{"formula": "RhGe", "sg": "Pnma", "case": "r2SCAN structure, axes b < a < c", "xc": "HSE06 + Boltzmann transport with a constant mean free path", "remark": "the same calculation in r2SCAN missed its lab check; a component's sign depends on the scattering that is assumed; so anisotropic that a polycrystal's value can lie far from the mean", "ordinary weak-field Hall coefficient at 295 K (negative if electron-like) (field along a) [×10⁻¹⁰ m³/C]": 3.98, "ordinary weak-field Hall coefficient at 295 K (negative if electron-like) (field along b) [×10⁻¹⁰ m³/C]": -1.01, "ordinary weak-field Hall coefficient at 295 K (negative if electron-like) (field along c) [×10⁻¹⁰ m³/C]": 4.72, "ordinary weak-field Hall coefficient at 295 K (negative if electron-like) (averaged over directions) [×10⁻¹⁰ m³/C]": 2.56}
{"formula": "reaction InCl3(g) + Si2H6(g) → In(SiH3)Cl2(g) + SiH3Cl(g)", "xc": "ωB97M-V//ωB97X-D3(BJ)", "Eckart tunneling factor at the highest transition state (100 °C)": 1, "Eckart tunneling factor at the highest transition state (200 °C)": 1, "Eckart tunneling factor at the highest transition state (300 °C)": 1, "Eckart tunneling factor at the highest transition state (400 °C)": 1}
{"formula": "BF* on Ru(0001)", "xc": "optB88-vdW//rev-vdW-DF2", "remark": "the same calculation in rev-vdW-DF2 missed its lab check", "formation energy (against BH3(g), HF(g) and H2(g)) [eV]": -2.84}
{"formula": "Bi on Ga's site in free-standing monolayer GaS", "xc": "rev-vdW-DF2", "most stable charge with Fermi level in mid gap [e]": 0.00}
{"formula": "baddeleyite-type hafnia", "case": "nearest-neighbor O(i)–H(i) pair, charge 0, spin 1/2, about C1 symmetry, nucleus: Hf with 8 O at 2.04 to 2.30 Å, 2.18 Å from the atom with the most spin", "xc": "hybrid DFT (HSE06)", "remark": "this charge is never the stable one", "net spin on the atom (in its Voronoi cell) [electrons]": -0.008, "net s spin on the atom (in its PAW sphere) [electrons]": -0.001, "net p spin on the atom (in its PAW sphere) [electrons]": -0.001, "net d spin on the atom (in its PAW sphere) [electrons]": -0.007}
{"formula": "Si(100)-(2×1), with one H on each dimer atom", "case": "adsorbed product of the step Si-H* + SiH2(NEt2)2 → Si-SiH2(NEt2)* + HNEt2, coverage 0.85 per nm²", "xc": "r2SCAN on r2SCAN+rVV10 geometries", "remark": "the product may have lower forms", "shift of the vacuum level by the adsorbate (relative to the adsorbate-free surface) [eV]": -0.33}
{"formula": "α-cristobalite SiO2(101) with a single-silanol density of 4.9 nm⁻²", "case": "band of the O-H stretch of hydrogen-bonded OH bonded to Si (one mode per cell) at the reacting site after the step O-H* + RuCp2 → O-Ru(C5H5)* + CpH, cell area 1.6 nm²", "xc": "rev-vdW-DF2", "remark": "such values missed their lab check in r2SCAN+rVV10; the product may have lower forms", "harmonic wavenumber [cm-1]": 3371}
{"formula": "Mo(C6H6)2 adsorbed on Mo(110) precovered with 11.4 H per nm²", "case": "1.75 nm² cell", "xc": "rev-vdW-DF2", "shortest bond from adsorbate C to surface Mo [Å]": 2.26, "longest Mo-C bond length within the adsorbate [Å]": 2.49, "longest C-C bond length within the adsorbate [Å]": 1.48}
{"formula": "NO adsorbed on NiSi(111) exposing both Ni and Si atoms", "xc": "rev-vdW-DF2", "remark": "this method missed its lab check", "adsorption energy (negative if bound) [eV]": -2.82, "formation energy (against NH3(g), H2O(g) and H2(g)) [eV]": 1.39}
{"formula": "hexagonal lanthana", "case": "point defect Zr(La), total magnetization (μB): 0 for q = +1, 1 for q = 0, metastable minimum for q = +1", "xc": "HISS + one-dimensional multiphonon theory with HSE06 coupling", "remark": "from an extrapolated curve; near or past the s-wave limit, so it only shows fast capture; such values missed their lab check badly, and real capture can be far faster", "direct multiphonon capture cross-section at 300 K (electron capture at charge +1) [cm²]": 1.4e-14}
{"formula": "gas-phase reaction SiMe3(acac) → SiMe2(acac) + Me", "case": "acac: acetylacetonato", "xc": "a collision-limit estimate on r2SCAN-D4//PBE0-D3(BJ)", "remark": "not checked against measurements", "log10 of an upper bound on the high-pressure rate constant in s⁻¹ (200 °C)": 0.6, "log10 of an upper bound on the high-pressure rate constant in s⁻¹ (300 °C)": 3.6, "log10 of an upper bound on the high-pressure rate constant in s⁻¹ (400 °C)": 5.7}
{"formula": "amorphous organosilicate dielectric (SiCOH) averaging 0.67 methyl groups per silicon atom (simulated as Si27C18O45H54)", "case": "reaction Si-O + HF → Si-F + H-O of one molecule with one Si-O bond, one site selected for low final-state energy, d(Si–O) = 1.64 Å, ∠Si–O–Si = 134°, attacked Si with 3 O and 1 C neighbors, leaving O with 2 Si", "xc": "PBE0-D3(BJ) on r2SCAN+rVV10 geometries", "remark": "the glass is a bond-switching model", "calculated gap of the cell at Γ (before the molecule comes) [eV]": 7.97, "calculated gap of the cell at Γ (with the molecule beside it, before it reacts) [eV]": 7.88, "calculated gap of the cell at Γ (at the transition state) [eV]": 7.89, "calculated gap of the cell at Γ (in the product) [eV]": 8.00}
{"formula": "indium gallium zinc oxide", "sg": "R3m, no. 160", "case": "point defect Fe(In), ordered host lattice, charge-neutral defect with 5 unpaired electron spins, N_defect = 1 x 10^20 cm^-3", "xc": "r2SCAN + T-matrix and Boltzmann transport", "remark": "this method missed its lab check; leaves out scattering by the defect's spin or reorientation; the real, disordered material conducts heat much less well", "mean phonon-defect scattering rate from the mass change alone (0.5 THz) [ns⁻¹]": 0.0040, "mean phonon-defect scattering rate from the mass change alone (1 THz) [ns⁻¹]": 0.059, "mean phonon-defect scattering rate from the mass change alone (1.5 THz) [ns⁻¹]": 0.31, "mean phonon-defect scattering rate from the mass change alone (2 THz) [ns⁻¹]": 0.76, "mean phonon-defect scattering rate from the mass change alone (3 THz) [ns⁻¹]": 11, "mean phonon-defect scattering rate from the mass change alone (4 THz) [ns⁻¹]": 15}
{"formula": "Be–Ne pair (neutral atoms, isolated)", "case": "lowest electronic state found, relative to the separated-atom limit", "xc": "scalar-relativistic PBE0", "remark": "not checked against measurements", "interaction energy (1.2 Å apart) [eV]": 3.788, "interaction energy (1.3 Å apart) [eV]": 2.680, "interaction energy (1.4 Å apart) [eV]": 2.020, "interaction energy (1.5 Å apart) [eV]": 1.597, "interaction energy (1.6 Å apart) [eV]": 1.300, "interaction energy (1.8 Å apart) [eV]": 0.880}
{"formula": "the gas-phase dissociative ionization e⁻ + VEtCl3 → VEtCl2⁺ + Cl + 2 e⁻", "xc": "PBE0-D3(BJ)//ωB97X-D3(BJ)", "remark": "not checked against measurements", "thermochemical threshold energy at 0 K [eV]": 11.48}
{"formula": "NH2/NH-terminated amorphous Si3N4 (4.3 NH2/nm², 4.3 NH/nm²)", "case": "reaction [CHO2]* + Ru(tmm)(CO)3 → [CHO2]Ru(tmm)(CO)2* + CO (Ru(tmm)(CO)3 = tricarbonyl(trimethylenemethane)ruthenium) at a full inhibitor layer of HCOOH (bound by HCOOH + NH2* → CHO2* + NH3; 4.3 per nm²), less one molecule per cell,, 1.16 nm² slab cell, gas phase at 10 Pa", "xc": "transition-state theory on ωB97M-V//r2SCAN+rVV10", "remark": "not checked against measurements; its edge-sharing tetrahedra may be unusually reactive; one patch of a glass that a learned potential made; the slab has a lower form; with estimated vibrations", "Arrhenius activation energy of the reaction from the adsorbed state (250 °C) [eV]": 1.56, "log10 of the rate constant of the reaction from the adsorbed state in s⁻¹ (250 °C)": -1.6, "log10 of the reverse rate constant in s⁻¹ (250 °C)": 6.4, "Arrhenius activation energy of desorption of the gaseous product (250 °C) [eV]": 0.15, "log10 of the rate constant of desorption of the gaseous product in s⁻¹ (250 °C)": 12.8, "log10 of the reaction probability per collision (250 °C)": -13.7}